First-principles data

Calculations on Mn on Hf's site in HfZrO4 (P-1) (an ordered alloy) with DFT-HSE06 (remark: this method missed its lab check on levels) yield a zero phonon line (hole capture at charge -2) of 2.80 eV, a relaxation energy (hole capture at charge -2) of 1.37 eV, a mean phonon energy (hole capture at charge -2) of 58 meV, a lower bound on the Huang Rhys factor (hole capture at charge -2) of 23.8, a classical barrier to nonradiative capture (hole capture at charge -2) of 0.37 eV and an emission peak if radiative (hole capture at charge -2) of 1.43 eV.

With DFT (LDA), we obtain for wz-GaN:Be,Sn with 25% Be and 25% Sn as percentages of all cation sites (zero external stress, single Ga₂₄Be₁₂Sn₁₂N₄₈ SQS cell, concerted ferroelectric switching via layered hexagonal geometry) (remark: not checked against measurements) a switching barrier of 356.6 meV per formula unit, an energy of the reversed state relative to the start, with the dopants left in place of 12.2 meV per formula unit and a spontaneous polarization (half the charge switched along c) of 135.2 μC/cm².

Calculations on the band of the symmetric Si-C stretch of CH3 bonded to Mo and Si (one mode per cell) at the reacting site after the step SiHMe3 → SiMe3* + H* on clean (110) surface of molybdenum (1.1 nm² surface cell) with r2SCAN+rVV10 (remark: such values missed their lab check in r2SCAN+rVV10; the product may have lower forms) yield a harmonic wavenumber of 593 cm-1.

With rev-vdW-DF2, we obtain for Se_S in a puckered GeS single layer without substrate a most stable charge with Fermi level in mid gap of 0.00 e.

Calculations on the Si dangling bond with one Ge, one O and one Si neighbour near the interface of HfO₂/SiO₂ on (001)-oriented Si₀.₅Ge₀.₅ strained to Si (0.4 Å into the Si0.5Ge0.5 from interface 4, the lower (001) face of Si0.5Ge0.5 against SiO2, total charge 0, reaction: Si-H + HF → Si-F + H2) with r2SCAN + transition-state theory with a kT/h prefactor (remark: one path at one site in one model; not checked against measurements) yield a log10 of the zero-point-corrected forward rate per second (at 125 °C) of -5.6, a log10 of the zero-point-corrected forward rate per second (at 400 °C) of 2.2, a log10 of the zero-point-corrected reverse rate per second (at 125 °C) of -19.6 and a log10 of the zero-point-corrected reverse rate per second (at 400 °C) of -6.1.

With r2SCAN+rVV10, we obtain for Ni at the coincidence interface of Cu(111) with two sheets of graphene (solute substituted into the most open Cu site, one per 0.66 nm², 12:13 surface cells matched, rotation angle 16.1°, graphene strains -1.5% and -1.5%) (remark: not checked against measurements; an idealized interface, with no sites tried inside the graphene) a segregation energy from a substitutional site in bulk Cu (negative if bound) of 0.20 eV.

With RPBE//rev-vdW-DF2, we obtain for CuI adsorbed on Al/Cu-terminated η2-CuAl(001) (axes b < c < a) (remark: the same calculation in rev-vdW-DF2 missed its lab check on binding energies) a harmonic free energy of adsorption at 10 Pa (200 °C) of -1.36 eV, a harmonic free energy of adsorption at 10 Pa (300 °C) of -1.12 eV and a harmonic free energy of adsorption at 10 Pa (400 °C) of -0.88 eV.

With ωB97X-D3(BJ), we obtain for the gas-phase protolysis Rh(hfac)(CO)2 + CH3CH(CH3)OH → Rh(CH3CH(CH3)O)(CO)2 + Hhfac (Hhfac: hexafluoroacetylacetone (enol), hfac: hexafluoroacetylacetonate) a Rh-O distance (reacting bond in the first reactant) of 2.05 Å, a Rh-O Mayer bond order (reacting bond in the first reactant) of 0.74, a Hirshfeld charge on the Rh in the first reactant of 0.25 e, a H-O distance (reacting bond in the second reactant) of 0.96 Å and a H-O Mayer bond order (reacting bond in the second reactant) of 0.98.

Calculations on the point defect Ag_{C} in carbon (C) (Fd3̄m, No. 227) (charge +2, spin 1/2, about C3v symmetry, nucleus: C with 3 C at 1.49 Å and 1 Ag at 1.89 Å, with the most spin) with r2SCAN on HSE06 geometries (remark: in a test radical the isotropic part was over 25% off the all-electron value) yield an isotropic ¹³C hyperfine coupling a of 106 MHz and an axial ¹³C hyperfine coupling b (A∥ = a + 2b) of 61.1 MHz.

Calculations on the reaction cyclo[CH(SiI)CHCHCHCH]* → (Cp)* + SiI* on Si-terminated HfSi(210) (axes b < c < a) with rev-vdW-DF2 (remark: not checked against measurements) yield a reaction energy (each species adsorbed separately) of -0.32 eV.

With PBEsol on r2SCAN geometries, we obtain for the point defect Au_{Ir} in iridium monosilicide (IrSi) (Pnma, No. 62) (chemical-potential range limited by precipitation of the pure elements or by vacancies forming spontaneously, without other compounds as competing phases) (remark: not checked against measurements) a solution energy (Ir-rich, Au from bulk Au) of 0.99 eV and a solution energy (Si-rich, Au from bulk Au) of -0.47 eV.

Calculations on the point defect Ti_{B} in zinc-blende boron arsenide (spin magnetic moments of 1 and 2 μB in charge states 0 and -1, respectively) with DFT-r2SCAN (remark: such values missed their lab check) yield a relaxation energy (charge 0, from the geometry of charge -1) of 0.03 eV, a Huang Rhys factor (charge 0, from the geometry of charge -1) of 1.0, an effective phonon energy (charge 0, along the 0/-1 configuration coordinate) of 27 meV, a relaxation energy (charge -1, from the geometry of charge 0) of 0.03 eV, a Huang Rhys factor (charge -1, from the geometry of charge 0) of 1.0 and an effective phonon energy (charge -1, along the 0/-1 configuration coordinate) of 27 meV.